First-principles data

Compound	Symmetry	System	Functional	Remark	Phonon frequency at 50% cumulative lattice thermal conductivity [THz]	Phonon mean free path at 50% cumulative thermal conductivity [nm]
4H-silicon carbide	-	Mo substituting for Si (Mo_Si), 4H polytype, quasi-cubic (k) Si site, charge +1, 1 unpaired electron, no free-carrier scattering, 1e20 defects/cm³, 300 K, relaxation-time approximation	HSE06 (partly with r2SCAN force constants) + T-matrix and Boltzmann transport	the same calculation in r2SCAN missed its lab check on dopants that give free carriers; the defect's scattering is probably a little low; leaves out scattering by the defect's spin or reorientation; rough, as its electronic state depends on the k-points; the force constants are rough	2.4	1600
zinc-blende InAs	F-43m	interstitial Mg, charge +2, no free-carrier scattering, 1e20 defects/cm³, 300 K, relaxation-time approximation	PBEsol (partly with r2SCAN force constants) + T-matrix and Boltzmann transport	the same calculation in r2SCAN missed its lab check on dopants that give free carriers; the defect's scattering is probably a little low; the host's gap nearly or wholly closes in this functional	0.89	400
zinc oxide (ZnO)	-	N substituting for O (N_O), neutral, 1 unpaired electron, 1e20 defects/cm³, 300 K, relaxation-time approximation	PBEsol (partly with r2SCAN force constants) + T-matrix and Boltzmann transport	the same calculation in r2SCAN missed its lab check; leaves out scattering by the defect's spin or reorientation; the change in the bonds probably reaches beyond the atoms calculated; sensitive to a small gap between the defect's levels	2.0	130
α-alumina	-	Sc substituting for Al (Sc_Al), charge -1, 1 unpaired electron, no free-carrier scattering, 1e20 defects/cm³, 300 K, relaxation-time approximation	r2SCAN + T-matrix and Boltzmann transport	this method missed its lab check on dopants that give free carriers; the defect's scattering is probably a little low; leaves out scattering by the defect's spin or reorientation	4.3	58
ZnInGaO4	R3m	Be on Ga's site, ordered model, charge +1, no free-carrier scattering, 1e20 defects/cm³, 300 K, relaxation-time approximation	r2SCAN + T-matrix and Boltzmann transport	this method missed its lab check on dopants that give free carriers; the defect's scattering is probably a little low; the real, disordered material conducts heat much less well	1.3	220
indium nitride (InN)	-	Hf substituting for In (Hf_In), charge +1, no free-carrier scattering, 1e20 defects/cm³, 300 K, relaxation-time approximation	HSE06 (partly with r2SCAN force constants) + T-matrix and Boltzmann transport	the same calculation in r2SCAN missed its lab check on dopants that give free carriers; the defect's scattering is probably a little low	2.4	210